Relaxed structures from a DFT study of interstitial W at the Frank partial of vacancy type in Si (Fd-3m)

They can include metastable forms and reference structures, such as a clean host or a free molecule. Learned potentials proposed many of the starting structures, and made any amorphous part.

The defect in the dipole's cell (Si616W, charge -1, net moment 1 μB), relaxed in r2SCAN:
617
Lattice="21.269 -20.057 -2.2998 19.0102 20.057 1.6686 0 0 15.3992" pbc="T T T"
Si 34.026 -6.144 -0.561
Si 34.056 -3.768 -0.563
Si 36.26 -2.826 -0.588
Si 36.305 -0.425 -0.605
Si 31.842 -7.133 -0.53
Si 29.524 -3.553 -0.524
Si 22.94 -13.409 -0.352
Si 22.978 -11.062 -0.359
Si 29.685 -10.643 -0.436
Si 25.205 -10.213 -0.388
Si 25.237 -7.869 -0.391
Si 20.748 -7.276 -0.356
Si 27.414 -6.922 -0.429
Si 20.776 -4.962 -0.358
Si 27.411 -4.588 -0.429
Si 22.986 -4.171 -0.375
Si 23 -1.872 -0.361
Si 18.656 -1.137 -0.386
Si 25.177 -1.069 -0.399
Si 18.356 -17.292 -0.324
Si 20.639 -16.538 -0.333
Si 20.68 -14.19 -0.33
Si 16.12 -13.321 -0.291
Si 16.17 -10.951 -0.287
Si 18.456 -10.332 -0.321
Si 18.503 -8.008 -0.334
Si 14.018 -6.86 -0.288
Si 14.047 -4.53 -0.326
Si 16.358 -4.161 -0.345
Si 24.967 1.188 -0.265
Si 11.739 -9.673 -0.183
Si 11.724 -7.29 -0.154
Si 7.333 -6.019 -0.073
Si 7.373 -3.611 -0.032
Si 9.65 -2.875 -0.039
Si 0.531 0.387 0.042
Si 2.784 -0.377 0.058
Si 7.295 0.436 0.142
Si 9.536 -0.352 0.253
Si 29.316 1.216 0.43
Si 30.8 -0.474 1.185
Si 13.211 -1.368 1.268
Si 33.093 -0.605 1.296
Si 39.67 -0.387 1.335
Si 37.423 0.378 1.331
Si 30.322 3.283 1.292
Si 30.724 -6.448 1.428
Si 30.737 -4.059 1.417
Si 32.934 -3.019 1.366
Si 15.493 -1.143 1.421
Si 32.72 3.634 1.364
Si 32.846 6.076 1.412
Si 26.328 -13.283 1.548
Si 26.359 -10.912 1.535
Si 28.548 -9.932 1.5
Si 28.584 -7.554 1.493
Si 24.119 -7.139 1.543
Si 26.351 -3.855 1.535
Si 19.726 -1.907 1.523
Si 21.893 -1.14 1.55
Si 15.456 1.119 1.521
Si 28.498 7.489 1.524
Si 28.482 9.845 1.545
Si 21.8 -17.293 1.592
Si 24.066 -16.5 1.581
Si 17.257 -14.133 1.624
Si 24.092 -14.14 1.571
Si 19.54 -13.432 1.6
Si 19.589 -11.089 1.599
Si 21.846 -10.321 1.572
Si 15.092 -10.076 1.647
Si 21.89 -7.983 1.567
Si 15.108 -7.731 1.63
Si 17.402 -7.227 1.593
Si 17.444 -4.929 1.577
Si 24.152 -4.8 1.551
Si 19.67 -4.213 1.565
Si 12.969 -3.647 1.597
Si 26.266 -1.517 1.606
Si 21.826 1.162 1.622
Si 17.566 1.938 1.589
Si 23.909 4.221 1.633
Si 26.22 7.003 1.619
Si 21.757 8.057 1.648
Si 24.046 11.021 1.62
Si 24.066 13.376 1.634
Si 12.816 -10.616 1.721
Si 23.987 1.942 1.682
Si 17.352 4.213 1.672
Si 12.76 4.388 1.741
Si 26.176 4.679 1.659
Si 19.545 5.004 1.655
Si 19.526 7.311 1.672
Si 14.972 7.774 1.717
Si 15.003 10.131 1.726
Si 21.771 10.375 1.653
Si 17.224 11.027 1.693
Si 17.255 13.379 1.7
Si 19.506 14.186 1.674
Si 19.534 16.536 1.687
Si 21.806 17.299 1.673
Si 8.391 -6.944 1.841
Si 10.646 -6.342 1.797
Si 10.66 -3.929 1.843
Si 12.782 6.761 1.76
Si 10.544 10.532 1.782
Si 3.948 -3.533 1.923
Si 6.222 -2.786 1.909
Si 10.675 3.122 1.939
Si 6.194 3.645 1.945
Si 6.202 6.033 1.919
Si 8.388 7.017 1.887
Si 6.169 -0.38 2.042
Si 3.924 0.407 1.996
Si 3.951 2.796 1.957
Si 28.018 0.051 2.089
Si 10.568 0.661 2.236
Si 12.624 -0.129 3.136
Si 29.789 -0.985 3.217
Si 34.065 0.369 3.234
Si 31.856 -7.151 3.349
Si 34.026 -6.127 3.307
Si 34.047 -3.741 3.304
Si 36.257 -2.818 3.267
Si 36.296 -0.418 3.254
Si 33.919 2.799 3.272
Si 36.205 3.553 3.27
Si 29.685 -10.644 3.421
Si 27.446 -6.865 3.432
Si 29.586 -3.367 3.365
Si 16.518 -1.897 3.355
Si 18.675 -1.142 3.439
Si 14.243 1.569 3.439
Si 29.536 4.122 3.377
Si 29.57 6.508 3.423
Si 31.831 7.051 3.363
Si 18.359 -17.288 3.53
Si 20.641 -16.535 3.519
Si 20.685 -14.185 3.522
Si 22.945 -13.401 3.5
Si 22.987 -11.051 3.494
Si 18.453 -10.34 3.529
Si 25.217 -10.192 3.465
Si 18.49 -8.019 3.517
Si 25.257 -7.837 3.465
Si 20.732 -7.295 3.495
Si 20.748 -4.985 3.492
Si 14.048 -4.535 3.522
Si 27.474 -4.505 3.46
Si 16.359 -4.163 3.501
Si 22.953 -4.21 3.479
Si 22.859 -1.92 3.503
Si 24.986 -1.106 3.522
Si 18.612 1.157 3.496
Si 20.762 1.933 3.536
Si 25.134 7.84 3.543
Si 25.137 10.176 3.539
Si 27.409 10.74 3.485
Si 16.137 -13.324 3.562
Si 16.169 -10.957 3.565
Si 14.016 -6.867 3.561
Si 24.946 1.161 3.648
Si 27.265 3.725 3.551
Si 13.965 3.845 3.639
Si 20.639 4.239 3.572
Si 16.152 4.798 3.607
Si 22.841 4.977 3.566
Si 16.141 7.123 3.633
Si 22.86 7.279 3.565
Si 18.36 7.988 3.602
Si 18.377 10.32 3.612
Si 20.624 11.108 3.583
Si 20.653 13.446 3.594
Si 16.11 14.112 3.632
Si 22.927 14.166 3.566
Si 16.133 16.476 3.638
Si 18.383 17.293 3.618
Si 11.738 -9.689 3.666
Si 11.722 -7.302 3.694
Si 11.645 7.448 3.699
Si 11.682 9.83 3.704
Si 13.863 10.835 3.664
Si 13.894 13.205 3.669
Si 7.331 -6.013 3.777
Si 7.372 -3.607 3.818
Si 9.65 -2.874 3.81
Si 27.234 1.402 3.822
Si 9.532 6.291 3.811
Si 2.783 -0.375 3.913
Si 0.53 0.388 3.9
Si 7.336 2.867 3.873
Si 9.526 3.867 3.859
Si 7.295 0.438 3.992
Si 9.537 -0.351 4.102
Si 13.228 -1.372 5.114
Si 32.966 -0.477 5.14
Si 30.746 0.293 5.063
Si 32.897 -2.928 5.209
Si 39.662 -0.384 5.193
Si 37.41 0.382 5.19
Si 30.553 2.918 5.218
Si 32.824 3.646 5.237
Si 30.723 -6.422 5.282
Si 30.748 -4.017 5.273
Si 15.514 -1.146 5.266
Si 32.871 6.077 5.272
Si 21.796 -17.292 5.447
Si 24.064 -16.497 5.434
Si 24.093 -14.137 5.424
Si 26.328 -13.278 5.399
Si 26.361 -10.905 5.387
Si 21.843 -10.325 5.423
Si 28.549 -9.924 5.352
Si 21.88 -7.991 5.419
Si 28.591 -7.54 5.35
Si 17.39 -7.238 5.445
Si 24.108 -7.148 5.396
Si 17.43 -4.94 5.429
Si 24.121 -4.817 5.408
Si 19.653 -4.226 5.42
Si 26.309 -3.872 5.396
Si 12.972 -3.649 5.446
Si 19.671 -1.919 5.386
Si 21.821 -1.15 5.427
Si 15.471 1.117 5.357
Si 17.585 1.932 5.42
Si 26.227 6.953 5.445
Si 28.51 7.424 5.365
Si 28.489 9.802 5.387
Si 17.262 -14.134 5.484
Si 19.543 -13.433 5.455
Si 19.587 -11.092 5.451
Si 15.083 -10.089 5.499
Si 15.098 -7.743 5.481
Si 26.115 -1.566 5.502
Si 21.753 1.152 5.482
Si 23.9 1.918 5.55
Si 17.35 4.206 5.517
Si 23.917 4.197 5.485
Si 26.204 4.618 5.465
Si 19.538 4.999 5.499
Si 19.525 7.307 5.517
Si 21.755 8.053 5.492
Si 21.769 10.373 5.498
Si 17.223 11.027 5.545
Si 24.042 11.027 5.465
Si 24.065 13.381 5.481
Si 19.504 14.188 5.525
Si 19.533 16.538 5.54
Si 21.804 17.303 5.524
Si 12.808 -10.632 5.574
Si 10.647 -6.345 5.644
Si 12.76 4.388 5.59
Si 12.782 6.761 5.611
Si 14.971 7.772 5.569
Si 15.003 10.129 5.582
Si 10.551 10.52 5.649
Si 17.255 13.38 5.553
Si 8.393 -6.95 5.681
Si 10.662 -3.93 5.691
Si 8.388 7.016 5.74
Si 3.948 -3.53 5.772
Si 6.221 -2.781 5.757
Si 27.72 0.147 5.834
Si 3.926 0.409 5.848
Si 3.947 2.798 5.808
Si 10.676 3.121 5.789
Si 6.192 3.645 5.796
Si 6.201 6.033 5.772
Si 6.17 -0.377 5.892
Si 10.573 0.66 6.083
Si 29.678 -0.7 6.927
Si 12.633 -0.128 6.978
Si 34.017 -6.095 7.147
Si 34.024 -3.693 7.141
Si 29.578 -3.191 7.143
Si 36.249 -2.81 7.117
Si 36.263 -0.412 7.109
Si 34.016 0.379 7.097
Si 36.227 3.554 7.14
Si 31.855 -7.135 7.196
Si 16.514 -1.899 7.219
Si 33.952 2.804 7.162
Si 29.572 3.991 7.202
Si 29.58 6.424 7.249
Si 31.827 7.031 7.216
Si 22.989 -11.045 7.345
Si 29.688 -10.64 7.27
Si 25.221 -10.179 7.316
Si 25.265 -7.819 7.315
Si 20.723 -7.303 7.347
Si 27.457 -6.827 7.28
Si 20.734 -4.994 7.348
Si 27.495 -4.448 7.3
Si 22.934 -4.218 7.341
Si 18.668 -1.145 7.319
Si 14.256 1.567 7.278
Si 27.411 10.728 7.317
Si 18.354 -17.289 7.403
Si 20.639 -16.534 7.38
Si 20.684 -14.184 7.378
Si 22.946 -13.397 7.353
Si 16.127 -13.33 7.418
Si 16.163 -10.963 7.419
Si 18.446 -10.346 7.381
Si 18.482 -8.026 7.369
Si 14.013 -6.869 7.412
Si 14.045 -4.537 7.373
Si 16.355 -4.165 7.354
Si 22.791 -1.934 7.379
Si 24.899 -1.115 7.426
Si 18.582 1.154 7.354
Si 20.722 1.932 7.401
Si 27.264 3.727 7.384
Si 20.629 4.238 7.417
Si 22.832 4.974 7.404
Si 22.856 7.276 7.408
Si 25.131 7.831 7.362
Si 18.361 7.985 7.448
Si 25.137 10.169 7.37
Si 20.624 11.108 7.428
Si 20.654 13.446 7.441
Si 22.925 14.17 7.412
Si 11.735 -9.691 7.514
Si 11.719 -7.303 7.543
Si 24.841 1.154 7.524
Si 13.967 3.841 7.485
Si 16.153 4.792 7.455
Si 16.144 7.117 7.479
Si 18.378 10.318 7.46
Si 13.864 10.836 7.519
Si 13.896 13.21 7.525
Si 16.111 14.115 7.486
Si 16.13 16.481 7.49
Si 18.382 17.295 7.472
Si 7.331 -6.008 7.615
Si 11.649 7.441 7.555
Si 11.69 9.82 7.564
Si 7.372 -3.605 7.661
Si 9.652 -2.873 7.657
Si 0.533 0.389 7.75
Si 27.114 1.428 7.66
Si 7.336 2.866 7.723
Si 9.527 3.865 7.709
Si 9.534 6.288 7.663
Si 2.786 -0.375 7.763
Si 7.299 0.437 7.841
Si 9.54 -0.351 7.949
Si 13.219 -1.367 8.965
Si 32.847 -0.467 8.987
Si 39.663 -0.386 9.036
Si 30.576 0.34 8.988
Si 37.411 0.382 9.029
Si 30.701 -6.377 9.101
Si 30.706 -3.946 9.076
Si 32.869 -2.913 9.061
Si 15.502 -1.143 9.122
Si 30.517 2.933 9.14
Si 32.802 3.637 9.107
Si 32.86 6.07 9.135
Si 26.33 -13.275 9.248
Si 26.362 -10.901 9.235
Si 28.549 -9.915 9.196
Si 28.588 -7.528 9.194
Si 24.109 -7.139 9.245
Si 26.323 -3.854 9.245
Si 15.458 1.12 9.213
Si 28.506 7.417 9.179
Si 28.487 9.797 9.215
Si 21.804 -17.292 9.297
Si 24.07 -16.497 9.284
Si 17.246 -14.143 9.341
Si 24.096 -14.136 9.274
Si 19.532 -13.438 9.307
Si 19.583 -11.095 9.302
Si 21.841 -10.324 9.274
Si 15.081 -10.084 9.35
Si 21.882 -7.989 9.268
Si 15.1 -7.739 9.333
Si 17.392 -7.235 9.297
Si 17.431 -4.937 9.283
Si 24.131 -4.806 9.258
Si 19.654 -4.223 9.278
Si 12.971 -3.644 9.295
Si 19.687 -1.917 9.266
Si 21.841 -1.145 9.332
Si 21.72 1.154 9.343
Si 17.567 1.935 9.278
Si 23.902 4.206 9.324
Si 26.177 4.665 9.271
Si 19.538 5.003 9.348
Si 26.215 6.986 9.272
Si 21.752 8.056 9.335
Si 21.769 10.375 9.343
Si 24.041 11.029 9.299
Si 24.065 13.382 9.323
Si 12.807 -10.624 9.425
Si 26.11 -1.546 9.364
Si 23.854 1.928 9.434
Si 17.349 4.209 9.368
Si 12.764 4.377 9.439
Si 19.523 7.31 9.364
Si 14.977 7.764 9.416
Si 15.01 10.121 9.428
Si 17.228 11.024 9.394
Si 17.26 13.378 9.401
Si 19.508 14.187 9.375
Si 19.535 16.537 9.389
Si 21.806 17.301 9.375
Si 8.39 -6.936 9.518
Si 10.646 -6.339 9.491
Si 10.661 -3.927 9.54
Si 12.789 6.748 9.46
Si 10.551 10.529 9.497
Si 3.951 -3.536 9.621
Si 6.224 -2.787 9.607
Si 10.677 3.117 9.638
Si 6.194 3.647 9.645
Si 6.203 6.035 9.621
Si 8.39 7.019 9.589
Si 6.173 -0.381 9.741
Si 27.63 0.25 9.683
Si 3.931 0.408 9.696
Si 3.95 2.797 9.657
Si 10.57 0.659 9.934
Si 12.627 -0.128 10.834
Si 29.501 -0.766 10.898
Si 36.261 -0.418 10.935
Si 34.009 0.37 10.903
Si 31.849 -7.139 11.004
Si 34.02 -6.12 10.976
Si 34.03 -3.729 10.961
Si 29.537 -3.225 10.986
Si 36.247 -2.819 10.959
Si 36.185 3.544 11.007
Si 29.688 -10.645 11.109
Si 27.444 -6.841 11.127
Si 16.505 -1.895 11.072
Si 14.251 1.566 11.139
Si 33.886 2.793 11.054
Si 29.511 4.087 11.067
Si 29.554 6.481 11.086
Si 31.812 7.041 11.07
Si 27.405 10.752 11.142
Si 18.359 -17.291 11.242
Si 20.642 -16.535 11.224
Si 20.685 -14.185 11.225
Si 22.945 -13.399 11.201
Si 22.988 -11.047 11.194
Si 18.439 -10.351 11.23
Si 25.217 -10.184 11.165
Si 18.487 -8.026 11.218
Si 25.261 -7.827 11.162
Si 20.73 -7.295 11.198
Si 20.751 -4.983 11.198
Si 14.046 -4.528 11.222
Si 27.476 -4.472 11.159
Si 16.356 -4.16 11.206
Si 22.955 -4.197 11.198
Si 18.656 -1.138 11.176
Si 18.566 1.16 11.213
Si 27.211 3.811 11.176
Si 25.119 7.863 11.193
Si 25.131 10.192 11.212
Si 16.086 -13.353 11.267
Si 16.151 -10.976 11.267
Si 14.018 -6.858 11.26
Si 22.909 -1.906 11.259
Si 20.7 1.942 11.258
Si 13.968 3.841 11.34
Si 20.63 4.248 11.268
Si 16.155 4.792 11.308
Si 22.833 4.988 11.251
Si 16.147 7.117 11.332
Si 22.851 7.289 11.254
Si 18.364 7.984 11.3
Si 18.381 10.317 11.311
Si 20.628 11.106 11.279
Si 20.657 13.444 11.291
Si 16.113 14.114 11.33
Si 22.93 14.162 11.263
Si 16.13 16.48 11.334
Si 18.382 17.294 11.319
Si 11.738 -9.669 11.361
Si 11.724 -7.288 11.392
Si 25.053 -1.103 11.383
Si 24.858 1.168 11.369
Si 11.652 7.434 11.397
Si 11.694 9.813 11.401
Si 13.866 10.835 11.355
Si 13.898 13.21 11.354
Si 7.334 -6.019 11.47
Si 7.373 -3.612 11.514
Si 9.651 -2.875 11.509
Si 9.536 6.285 11.508
Si 2.788 -0.378 11.609
Si 0.537 0.388 11.594
Si 27.11 1.535 11.554
Si 7.337 2.864 11.572
Si 9.528 3.863 11.556
Si 7.297 0.435 11.691
Si 9.538 -0.353 11.801
Si 13.212 -1.367 12.819
Si 30.712 -6.431 12.927
Si 30.708 -4.024 12.898
Si 32.912 -3.032 12.916
Si 33.099 -0.625 12.853
Si 39.662 -0.387 12.876
Si 30.877 -0.098 12.864
Si 37.409 0.379 12.866
Si 28.55 -9.934 13.039
Si 28.584 -7.557 13.032
Si 15.494 -1.143 12.975
Si 30.157 2.941 13.045
Si 32.591 3.56 12.966
Si 32.805 6.023 12.982
Si 28.48 7.518 12.993
Si 28.477 9.865 13.048
Si 21.805 -17.295 13.143
Si 24.07 -16.5 13.131
Si 24.094 -14.141 13.121
Si 26.329 -13.283 13.094
Si 19.589 -11.087 13.148
Si 26.36 -10.912 13.081
Si 21.848 -10.311 13.121
Si 21.903 -7.969 13.115
Si 17.404 -7.223 13.145
Si 24.135 -7.105 13.092
Si 17.442 -4.927 13.131
Si 24.192 -4.755 13.099
Si 19.664 -4.214 13.124
Si 26.374 -3.705 13.084
Si 12.969 -3.646 13.147
Si 19.697 -1.91 13.106
Si 15.459 1.12 13.073
Si 17.57 1.937 13.144
Si 26.172 4.749 13.094
Si 26.197 7.055 13.115
Si 17.246 -14.14 13.177
Si 19.533 -13.432 13.151
Si 15.099 -10.058 13.196
Si 15.113 -7.719 13.18
Si 26.629 -1.322 13.16
Si 21.851 -1.136 13.159
Si 21.711 1.164 13.192
Si 17.351 4.212 13.223
Si 23.91 4.23 13.173
Si 19.542 5.004 13.204
Si 19.527 7.31 13.22
Si 21.758 8.057 13.191
Si 21.772 10.375 13.198
Si 17.228 11.024 13.242
Si 24.047 11.019 13.162
Si 17.259 13.377 13.249
Si 24.067 13.374 13.18
Si 19.509 14.185 13.224
Si 19.536 16.535 13.237
Si 21.808 17.298 13.223
Si 12.829 -10.586 13.271
Si 10.646 -6.34 13.345
W 28.699 0.575 13.312
Si 23.84 1.95 13.256
Si 12.762 4.383 13.291
Si 12.786 6.754 13.31
Si 14.975 7.769 13.264
Si 15.008 10.126 13.273
Si 10.549 10.526 13.323
Si 8.391 -6.946 13.383
Si 10.66 -3.928 13.392
Si 8.39 7.015 13.433
Si 3.95 -3.537 13.472
Si 6.224 -2.789 13.458
Si 3.929 0.406 13.545
Si 3.953 2.795 13.506
Si 10.676 3.12 13.489
Si 6.195 3.644 13.493
Si 6.204 6.032 13.467
Si 6.172 -0.383 13.591
Si 10.566 0.661 13.784
Si 29.606 -1.25 14.739
Si 12.621 -0.127 14.686
Si 27.133 1.801 14.661
Si 34.071 0.358 14.792
Si 33.885 2.789 14.833
Si 36.184 3.546 14.83
Si 29.489 4.411 14.836
Si 16.505 -1.895 14.918
Si 29.541 6.709 14.923
Si 31.83 7.093 14.907
Si 14.243 1.569 14.991
Si 27.409 10.738 15.018
Si 18.586 1.161 15.074
Si 20.728 1.94 15.125
Si 27.224 4.042 15.071
Si 20.639 4.246 15.123
Si 22.842 4.991 15.105
Si 22.857 7.29 15.115
Si 25.132 7.842 15.084
Si 25.136 10.177 15.084
Si 20.628 11.106 15.132
Si 20.656 13.444 15.143
Si 22.93 14.161 15.115
Si 13.966 3.845 15.191
Si 16.153 4.798 15.159
Si 16.144 7.123 15.182
Si 11.646 7.447 15.246
Si 18.364 7.987 15.152
Si 11.684 9.829 15.247
Si 18.38 10.319 15.162
Si 13.864 10.835 15.203
Si 13.894 13.206 15.199
Si 16.11 14.111 15.177
Si 16.13 16.476 15.179
Si 18.382 17.292 15.165
Si 7.337 2.866 15.422
Si 9.527 3.866 15.407
Si 9.533 6.29 15.358
